Mn$_2$TiS$_4$ (space group Cm, No. 8) by DFT-r2SCAN => mean phonon frequency 201 cm-1, Debye temperature of the mean phonon frequency 385 K, widest phonon gap 0 cm-1, zero point energy 37.3 meV/atom, isochoric specific heat at 298 K 0.559 J/(g K)
BaN (space group C2/m, No. 12) by r2SCAN+rVV10 => mean phonon frequency 224 cm-1, Debye temperature of the mean phonon frequency 429 K, widest phonon gap 1032 cm-1, zero point energy 41.6 meV/atom, isochoric specific heat at 298 K 0.295 J/(g K)
FeGaSbO$_6$ (space group C2/c, No. 15) by r2SCAN+U => mean phonon frequency 373 cm-1, Debye temperature of the mean phonon frequency 716 K, widest phonon gap 13 cm-1, zero point energy 69.4 meV/atom, isochoric specific heat at 298 K 0.491 J/(g K)
silver ferricyanide (space group P$\bar{3}$1m, No. 162) by DFT-r2SCAN => mean phonon frequency (Ag) 94 cm-1, mean phonon frequency (Fe) 341 cm-1, mean phonon frequency (C) 713 cm-1, mean phonon frequency (N) 552 cm-1
w-indium nitride by DFT-r2SCAN => mean phonon frequency 333 cm-1, Debye temperature of the mean phonon frequency 639 K, widest phonon gap 211 cm-1, zero point energy 62.0 meV/atom, isochoric specific heat at 298 K 0.301 J/(g K) [expt.: Debye temperature = 660 K (298 K)]
CoFeTa4O12 (space group Cmmm) by r2SCAN+U => mean phonon frequency (Co) 194 cm-1, mean phonon frequency (Fe) 195 cm-1, mean phonon frequency (Ta) 167 cm-1, mean phonon frequency (O) 452 cm-1
ScVCo$_2$Sb$_2$ (space group Pmn2$_1$, No. 31) by DFT-r2SCAN => mean phonon frequency (Sc) 239 cm-1, mean phonon frequency (V) 228 cm-1, mean phonon frequency (Co) 223 cm-1, mean phonon frequency (Sb) 158 cm-1
aluminum antimonate (space group I4$_1$md, No. 109) by DFT-r2SCAN => mean phonon frequency (Al) 401 cm-1, mean phonon frequency (Sb) 252 cm-1, mean phonon frequency (O) 515 cm-1
K$_2$Cd$_2$O$_3$ (space group P2$_1$/c, No. 14) by DFT-r2SCAN => mean phonon frequency (K) 127 cm-1, mean phonon frequency (Cd) 125 cm-1, mean phonon frequency (O) 325 cm-1
K$_2$CaZrSe$_4$ (space group P2/m, No. 10) by r2SCAN+rVV10 => mean phonon frequency (K) 125 cm-1, mean phonon frequency (Ca) 189 cm-1, mean phonon frequency (Zr) 138 cm-1, mean phonon frequency (Se) 132 cm-1
SrPdO$_3$ (space group Cmcm, No. 63) by DFT-r2SCAN => mean phonon frequency (Sr) 158 cm-1, mean phonon frequency (Pd) 250 cm-1, mean phonon frequency (O) 434 cm-1
SrPdZn (space group Pnma) by DFT-r2SCAN => mean phonon frequency (Sr) 111 cm-1, mean phonon frequency (Pd) 87 cm-1, mean phonon frequency (Zn) 119 cm-1
Ba$_2$YIrO$_6$ (space group Fm$\bar{3}$m, No. 225) by DFT-r2SCAN => mean phonon frequency 284 cm-1, Debye temperature of the mean phonon frequency 544 K, widest phonon gap 115 cm-1, zero point energy 52.8 meV/atom, isochoric specific heat at 298 K 0.318 J/(g K)
indium oxyhydroxide (space group Pmn2$_1$, No. 31) by DFT-r2SCAN => mean phonon frequency (In) 169 cm-1, mean phonon frequency (O) 435 cm-1, mean phonon frequency (H) 1620 cm-1
BaPd (space group Cmcm, No. 63) by DFT-r2SCAN => mean phonon frequency (Ba) 74 cm-1, mean phonon frequency (Pd) 72 cm-1
AgCuZnSnSe4 (space group I-4) by r2SCAN+rVV10 => mean phonon frequency 136 cm-1, Debye temperature of the mean phonon frequency 261 K, widest phonon gap 16 cm-1, zero point energy 25.3 meV/atom, isochoric specific heat at 298 K 0.284 J/(g K)
SrCaCoF$_7$ (space group Pnma, No. 62) by r2SCAN+U => mean phonon frequency (Sr) 138 cm-1, mean phonon frequency (Ca) 226 cm-1, mean phonon frequency (Co) 286 cm-1, mean phonon frequency (F) 273 cm-1
SrZrTeO$_6$ (space group P312, No. 149) by DFT-r2SCAN => mean phonon frequency (Sr) 123 cm-1, mean phonon frequency (Zr) 221 cm-1, mean phonon frequency (Te) 252 cm-1, mean phonon frequency (O) 447 cm-1
perovskite CaTcO$_3$ by DFT-r2SCAN => mean phonon frequency (Ca) 210 cm-1, mean phonon frequency (Tc) 250 cm-1, mean phonon frequency (O) 423 cm-1
MgHgTe$_2$ (space group I$\bar{4}$2d, No. 122) by r2SCAN+rVV10 => mean phonon frequency (Mg) 228 cm-1, mean phonon frequency (Hg) 58 cm-1, mean phonon frequency (Te) 101 cm-1
K$_2$AgCaBr$_5$ (space group Cmc2$_1$, No. 36) by r2SCAN+rVV10 => mean phonon frequency (K) 104 cm-1, mean phonon frequency (Ag) 65 cm-1, mean phonon frequency (Ca) 173 cm-1, mean phonon frequency (Br) 93 cm-1
Sr$_3$TiGe$_2$O$_9$ (space group P$\bar{3}$m1, No. 164) by DFT-r2SCAN => mean phonon frequency (Sr) 145 cm-1, mean phonon frequency (Ti) 325 cm-1, mean phonon frequency (Ge) 276 cm-1, mean phonon frequency (O) 417 cm-1
marcasite-type iron diselenide (space group Pnnm, No. 58) by DFT-r2SCAN => mean phonon frequency (Fe) 264 cm-1, mean phonon frequency (Se) 198 cm-1
β-CsBiS$_2$ (space group P2$_1$/c, No. 14) by r2SCAN+rVV10 => mean phonon frequency (Cs) 55 cm-1, mean phonon frequency (Bi) 80 cm-1, mean phonon frequency (S) 186 cm-1
HfZr2Pt4Sb4 (space group I-42m) by DFT-r2SCAN => mean phonon frequency (Hf) 137 cm-1, mean phonon frequency (Zr) 190 cm-1, mean phonon frequency (Pt) 115 cm-1, mean phonon frequency (Sb) 142 cm-1
MgRuF$_6$ (space group R$\bar{3}$, No. 148) by DFT-r2SCAN => mean phonon frequency (Mg) 327 cm-1, mean phonon frequency (Ru) 279 cm-1, mean phonon frequency (F) 312 cm-1
Ba5SrTe6 (space group C2/m) by r2SCAN+rVV10 => mean phonon frequency (Ba) 82 cm-1, mean phonon frequency (Sr) 96 cm-1, mean phonon frequency (Te) 83 cm-1
BiSe2 (space group C2/m) by r2SCAN+rVV10 => mean phonon frequency (Bi) 72 cm-1, mean phonon frequency (Se) 132 cm-1
Cu$_2$CdGeTeS$_3$ (space group Cm, No. 8) by DFT-r2SCAN => mean phonon frequency (Cu) 112 cm-1, mean phonon frequency (Cd) 95 cm-1, mean phonon frequency (Ge) 193 cm-1, mean phonon frequency (Te) 122 cm-1, mean phonon frequency (S) 256 cm-1
Cs$_5$AuBr$_4$ (space group I4/mmm, No. 139) by r2SCAN+rVV10 => mean phonon frequency (Cs) 54 cm-1, mean phonon frequency (Au) 37 cm-1, mean phonon frequency (Br) 69 cm-1
Na5Eu4Si4O16F (space group I-4) by DFT-r2SCAN => mean phonon frequency (Na) 153 cm-1, mean phonon frequency (Eu) 141 cm-1, mean phonon frequency (Si) 588 cm-1, mean phonon frequency (O) 450 cm-1, mean phonon frequency (F) 245 cm-1
CuGeSiP$_3$ (space group Cm, No. 8) by DFT-r2SCAN => mean phonon frequency 275 cm-1, Debye temperature of the mean phonon frequency 527 K, widest phonon gap 41 cm-1, zero point energy 51.1 meV/atom, isochoric specific heat at 298 K 0.493 J/(g K)